[r²SCAN] B27 TiSi, wavelength: 633, thickness: 10: least plasma energy over polarisations = 2.49 eV, ratio of the second-greatest to the greatest of the three principal plasma energies = 0.99, reflectance at 633 nm = 52 %, plasmonic quality −ε1/ε2 at 633 nm = 0.00, lightness L* = 76, redness a* = 1